orthorhombic SrSnO3 (Pnma), interstitial H, in the growth that favours it most / r2SCAN with HSE06 band edges / formation energy for EF in the middle of the band gap: 0.15 eV